{"formula": "dissociation of adsorbed Co(CH₂CHCH₂)(CO)₃ into adsorbed Co(CO)₃ and CH₂CHCH₂ on the Co/Si-terminated CoSi(100) surface bearing 6.4 Cl atoms per nm²", "case": "surface cell area 1.56 nm²", "xc": "optB88-vdW//rev-vdW-DF2", "remark": "the same calculation in rev-vdW-DF2 missed its lab check on clean surfaces' barriers; the surface itself rearranges; the layer rearranges into a higher form than its reference, and a lower one may exist; only an estimate, as no saddle converged", "activation barrier relative to the adsorbed reactant [eV]": 1.66, "apparent activation barrier, referenced to the gas-phase reactant [eV]": 0.97, "change in transition-state energy from the clean surface, with both energies relative to the gas [eV]": 1.81}
{"formula": "CCCHCHCC(ads) → CHCHCC(ads) + C2(ads) on mixed-terminated (Si/Ti) Ti₅Si₃(0001)", "xc": "optB88-vdW//rev-vdW-DF2", "remark": "the same calculation in rev-vdW-DF2 missed its lab check; the program warned about an electronic state", "activation barrier relative to the adsorbed reactant [eV]": 1.12}
{"formula": "Rh–acac bond scission in Rh(acac)(CO)₂* yielding Rh(CO)₂* + acac* on Rh(211) precovered by 11.2 H per nm²", "case": "1.78 nm² cell, acac: acetylacetonate", "xc": "RPBE//rev-vdW-DF2", "activation barrier relative to the adsorbed reactant [eV]": 0.40, "apparent activation barrier, referenced to the gas-phase reactant [eV]": 0.06, "change in transition-state energy from the clean surface, with both energies relative to the gas [eV]": 1.35}
{"formula": "reaction Al(Me-amd)I* → Al(Me-amd)* + I* on Al-terminated NiAl(100)", "case": "Me-amd: N,N'-dimethylacetamidinate", "xc": "rev-vdW-DF2", "remark": "this method missed its lab check", "activation barrier relative to the adsorbed reactant [eV]": 0.43}
{"formula": "reaction Al(iPr-amd)(CH3)* → Al(iPr-amd)* + CH3* on Al/Cu-terminated η2-CuAl(001) (axes b < c < a)", "case": "iPr-amd: N,N'-diisopropylacetamidinate", "xc": "r2SCAN+rVV10//rev-vdW-DF2", "remark": "the same calculation in rev-vdW-DF2 missed its lab check; the barrier may be far too high, as the path may not begin at the reactant's lowest pose", "activation barrier relative to the adsorbed reactant [eV]": 1.20}
{"formula": "chd* → cyclo[CH₂CHCHCHCHCH]* + H* on Ru(0001) at a CH₂CHCH₂ precoverage of 2.9 nm⁻²", "case": "1.02 nm² cell, chd: 1,3-cyclohexadiene", "xc": "r2SCAN+rVV10//rev-vdW-DF2", "remark": "the same calculation in rev-vdW-DF2 missed its lab check on clean surfaces' barriers", "activation barrier relative to the adsorbed reactant [eV]": 0.19, "change in transition-state energy from the clean surface, with both energies relative to the gas [eV]": 0.95}
{"formula": "the reaction Ti(cyclo[CCHCHCHCH])(CH3)2(Cp)* → Ti(CH3)2(Cp)* + cyclo[CCHCHCHCH]* on Si/Ti-terminated C54-TiSi2(131) (axes a < b < c)", "xc": "RPBE//rev-vdW-DF2", "remark": "an adsorbate's ring lies on the surface, and has nearly left its metal", "activation barrier relative to the adsorbed reactant [eV]": 1.02}
{"formula": "SiH₃CH₃* splitting into CH₃* and SiH₃* on the (112) facet of tetragonal MoSi₂, Si-terminated, with 6.5 Br per nm² preadsorbed", "case": "surface cell area 1.24 nm²", "xc": "r2SCAN+rVV10//rev-vdW-DF2", "remark": "the same calculation in rev-vdW-DF2 missed its lab check on clean surfaces' barriers; the surface itself rearranges; the layer has a lower arrangement that the search missed; the layer rearranges into a higher form than its reference, and a lower one may exist", "activation barrier relative to the adsorbed reactant [eV]": 2.46}
{"formula": "AlI₂(a) → AlI(a) + I(a) on the Al-terminated (101̄1) face of Ni₂Al₃", "xc": "r2SCAN+rVV10//rev-vdW-DF2", "remark": "the same calculation in rev-vdW-DF2 missed its lab check", "activation barrier relative to the adsorbed reactant [eV]": 0.01}
{"formula": "reaction Zr(N(CH3)2)(Cp)* → Zr(Cp)* + N(CH3)2* on Al-terminated D023-ZrAl3(110)", "xc": "optB88-vdW//rev-vdW-DF2", "remark": "the same calculation in rev-vdW-DF2 missed its lab check; the barrier may be too low, as DFT didn't follow the whole path", "activation barrier relative to the adsorbed reactant [eV]": 0.99}
{"formula": "the reaction CH3NH* → CH3N* + H* on Si-terminated HfSi(210) (axes b < c < a)", "xc": "rev-vdW-DF2", "remark": "this method missed its lab check", "activation barrier relative to the adsorbed reactant [eV]": 0.77}
{"formula": "reaction Mo(C6H6)2* → Mo(cyclo[CCHCHCHCHCH])(C6H6)* + H* on Si-terminated Mo5Si3(110)", "xc": "rev-vdW-DF2", "remark": "this method missed its lab check", "activation barrier relative to the adsorbed reactant [eV]": 0.72, "apparent activation barrier, referenced to the gas-phase reactant [eV]": -0.35}
{"formula": "the reaction Ir(cyclo[CH2CH2CHCHCH2CHCHCH])(Cp)* → Ir(Cp)* + cyclo[CH2CH2CHCHCH2CHCHCH]* on Ir(100)", "xc": "rev-vdW-DF2", "remark": "this method missed its lab check; an adsorbate's ring lies on the surface, and has nearly left its metal; a much lower path may exist; an earlier saddle may be higher", "activation barrier relative to the adsorbed reactant [eV]": 1.52}
{"formula": "the reaction Ni(CH2CHCH2)(Cp)* → Ni(Cp)* + CH2CHCH2* on Ni/Si-terminated NiSi(111) precovered with 2.6 H per nm²", "case": "1.16 nm² cell", "xc": "optB88-vdW//rev-vdW-DF2", "remark": "the same calculation in rev-vdW-DF2 missed its lab check on clean surfaces' barriers; the layer rearranges into a higher form than its reference, and a lower one may exist; the barrier may be too high, as the path starts above the reactants' lowest state", "activation barrier relative to the adsorbed reactant [eV]": 0.92}
{"formula": "decomposition of surface-bound MoOCl₃ to surface-bound MoCl₃ and O on Mo(110) with 7.1 coadsorbed CH₃ per nm²", "case": "surface cell area 1.12 nm²", "xc": "optB88-vdW//rev-vdW-DF2", "remark": "the same calculation in rev-vdW-DF2 missed its lab check on clean surfaces' barriers; the layer rearranges into a higher form than its reference, and a lower one may exist; the saddle has no imaginary mode on a rigid slab; further bonds break past the saddle", "activation barrier relative to the adsorbed reactant [eV]": 0.54}
{"formula": "elementary step SiCl₂I* → SiCl₂* + I* at the Co/Si-terminated (110) surface of CoSi₂", "xc": "rev-vdW-DF2", "remark": "this method missed its lab check", "activation barrier relative to the adsorbed reactant [eV]": 0.06}
{"formula": "the reaction TiCpCl3* → TiCpCl2* + Cl* on Al-terminated γ-TiAl(110) precovered with 6.6 H per nm²", "case": "1.37 nm² cell", "xc": "r2SCAN+rVV10//rev-vdW-DF2", "remark": "the same calculation in rev-vdW-DF2 missed its lab check on clean surfaces' barriers; the energy of spin polarization is rev-vdW-DF2's; the layer rearranges into a lower form than its reference; counts from the reactant's rearranged layer; the top may be too high, as its layer is in a higher form than the reactant's; the slab's lower magnetic state isn't used", "activation barrier relative to the adsorbed reactant [eV]": 0.06}
{"formula": "reaction HfCp2(NH)Cl* → HfCp2NCl* + H* on Hf/N-terminated HfN(100)", "xc": "r2SCAN+rVV10//rev-vdW-DF2", "remark": "the same calculation in rev-vdW-DF2 missed its lab check; the barrier may be too low, as DFT didn't follow the whole path; the barrier may be far too high, as the path may not begin at the reactant's lowest pose", "activation barrier relative to the adsorbed reactant [eV]": 1.67}
{"formula": "Ru(C₂H₅)F₄(ads) → RuF₄(ads) + C₂H₅(ads) on mixed-terminated (Al/Ru) RuAl(110)", "xc": "rev-vdW-DF2", "remark": "this method missed its lab check; only an estimate, as no saddle converged", "activation barrier relative to the adsorbed reactant [eV]": 1.34}
{"formula": "the reaction SiH3Cl* → SiH3* + Cl* on Ru/Si-terminated CsCl-type RuSi(110) precovered with 12.3 F per nm²", "case": "0.97 nm² cell", "xc": "r2SCAN+rVV10//rev-vdW-DF2", "remark": "the same calculation in rev-vdW-DF2 missed its lab check on clean surfaces' barriers; the surface itself rearranges; the layer rearranges into a lower form than its reference; an adsorbed state may be short-lived; it may split as it lands; the layer has a lower arrangement that the search missed; the barrier may be far too high, as the path may not begin at the reactant's lowest pose; counts from the reactant's rearranged layer; the top may be too high, as its layer is in a higher form than the reactant's; may include a further rebuilding of the surface; only an estimate, as no saddle converged", "activation barrier relative to the adsorbed reactant [eV]": 1.67}
{"formula": "elementary step SiF₄* → SiF₃* + F* on the Si-precovered (10.1 per nm²) Si-terminated PtSi(011) surface, axes b < a < c", "case": "surface cell area 1.58 nm²", "xc": "r2SCAN+rVV10//rev-vdW-DF2", "remark": "the same calculation in rev-vdW-DF2 missed its lab check on clean surfaces' barriers", "activation barrier relative to the adsorbed reactant [eV]": 0.87, "Ea of the reverse step, with the products adsorbed apart as the reference [eV]": 1.58, "apparent activation barrier, referenced to the gas-phase reactant [eV]": 0.58}
{"formula": "bond scission of adsorbed CH₂CH₂I that gives CH₂CHI* and H* on platinum (111)", "xc": "rev-vdW-DF2", "remark": "this method missed its lab check", "activation barrier relative to the adsorbed reactant [eV]": 0.96}
{"formula": "reaction Al(dmap)I* → Al(dmap)* + I* on Al/Cu-terminated θ-CuAl2(101)", "case": "dmap: 1-dimethylamino-2-propoxide", "xc": "r2SCAN+rVV10//rev-vdW-DF2", "remark": "the same calculation in rev-vdW-DF2 missed its lab check", "activation barrier relative to the adsorbed reactant [eV]": 0.35}